Computed values

Task: estimate the r2SCAN meta-GGA result for the (102) face of cadmium silicon phosphide chalcopyrite.
Answer: surface energy γ 0.83 J/m^2

Q: What does r2SCAN+rVV10 give for the (11-1) face of alpha-tetrafluoromethane (C2/c, monoclinic)?
A: The surface energy γ is 0.10 J/m^2.

Task: estimate the r2SCAN meta-GGA result for the (11-20) face of LiIrF6 (R-3, rhombohedral).
Answer: surface energy γ 0.20 J/m^2

Q: What does r2SCAN meta-GGA give for the (121) face of V5AlC2 (Immm, orthorhombic)?
A: The surface energy γ is 2.66 J/m^2.

Task: estimate the r2SCAN+rVV10 result for the (10-13) face of MgSb4Se7 (P-3m1, trigonal).
Answer: surface energy γ 0.43 J/m^2

Task: estimate the r2SCAN meta-GGA result for the (110) surface of Sm3Au3Bi4 (I-43d).
Answer: surface energy γ 0.87 J/m^2

Task: estimate the r2SCAN+rVV10 result for the (111) face of La2UTc2 (C2/c, monoclinic).
Answer: surface energy γ 1.28 J/m^2

Q: What does r2SCAN meta-GGA give for the (121) face of Tb2Co3Ge5 (Ibam, orthorhombic)?
A: The surface energy γ is 1.38 J/m^2.

Q: What does r2SCAN meta-GGA give for the (310) surface of Sc4TiN4 (I4/m)?
A: The surface energy γ is 1.46 J/m^2.

Task: estimate the r2SCAN meta-GGA result for the (031) surface of Sc3Cu (Pnma).
Answer: surface energy γ 1.51 J/m^2

Task: estimate the r2SCAN+rVV10 result for the (11-20) face of Ba7Nb4MoO20 (P3m1, trigonal).
Answer: surface energy γ 1.03 J/m^2

Q: What does r2SCAN meta-GGA give for the (100) face of YMoC2 (Pnma, orthorhombic)?
A: The surface energy γ is 2.12 J/m^2.

Task: estimate the r2SCAN meta-GGA result for the (001) face of Cu2In2SeS3 (C2, monoclinic).
Answer: surface energy γ 0.50 J/m^2

Task: estimate the r2SCAN meta-GGA result for the (21-31) face of Sc3IrO6 (R-3, rhombohedral) (remark: may be polar).
Answer: surface energy γ 1.58 J/m^2

Task: estimate the r2SCAN meta-GGA result for the (0001) face of Sc3InSe6 (R3, rhombohedral).
Answer: surface energy γ 0.20 J/m^2

Q: What does r2SCAN meta-GGA give for the (221) face of holmium aluminate (HoAlO3) (Pm-3m, cubic) (remark: perhaps lowered by a distortion)?
A: The surface energy γ is 1.54 J/m^2.

Q: What does r2SCAN+rVV10 give for the (111) face of Hf3SiO8 (P-43m, cubic)?
A: The surface energy γ is 1.73 J/m^2.

Task: estimate the r2SCAN meta-GGA result for the (110) face of ordered ZnTe0.75S0.25 (P-43m, cubic).
Answer: surface energy γ 0.30 J/m^2

Q: What does r2SCAN+rVV10 give for the (100) face of K3SbSe3 (P213, cubic)?
A: The surface energy γ is 0.31 J/m^2.

Q: What does r2SCAN meta-GGA give for the (100) face of dysprosium aluminate perovskite?
A: The surface energy γ is 1.74 J/m^2.

Task: estimate the r2SCAN meta-GGA result for the (100) face of CuGaSnS4 (I-4, tetragonal).
Answer: surface energy γ 0.58 J/m^2

Q: What does r2SCAN meta-GGA give for the (20-1) face of Sc5TeSe5 (C2/m, monoclinic)?
A: The surface energy γ is 0.48 J/m^2.

Q: What does r2SCAN meta-GGA give for the (110) face of Sr2AuSb (Fm-3m, cubic)?
A: The surface energy γ is 0.58 J/m^2.

Q: What does r2SCAN meta-GGA give for the (10-12) face of Y3Sb2Te (P-3m1, trigonal)?
A: The surface energy γ is 0.56 J/m^2.

Task: estimate the r2SCAN+U result for the (10-14) surface of MnSn(BO3)2 (R-3).
Answer: surface energy γ 0.97 J/m^2

Task: estimate the r2SCAN meta-GGA result for the (112) face of LaCoGe3 (I4mm, tetragonal) (no spin).
Answer: surface energy γ 1.09 J/m^2

Task: estimate the r2SCAN+rVV10 result for the (011) face of Ca2LaZn (Cmcm, orthorhombic).
Answer: surface energy γ 0.73 J/m^2

Q: What does r2SCAN meta-GGA give for the (001) surface of V2B (I4/mcm)?
A: The surface energy γ is 3.45 J/m^2.

Q: What does r2SCAN meta-GGA give for the (001) face of CsCuHfSe3 (Cmcm, orthorhombic)?
A: The surface energy γ is 0.38 J/m^2.

Q: What does r2SCAN meta-GGA give for the (20-21) face of Hf2Ta2Al3 (P6/mmm, hexagonal)?
A: The surface energy γ is 2.26 J/m^2.

Task: estimate the r2SCAN meta-GGA result for the (010) face of Nd2Pt8Si (Amm2, orthorhombic).
Answer: surface energy γ 1.76 J/m^2

Task: estimate the r2SCAN+rVV10 result for the (20-23) face of zinc sulphide (ZnS) (P6222, hexagonal) (remark: perhaps lowered by a distortion).
Answer: surface energy γ 0.65 J/m^2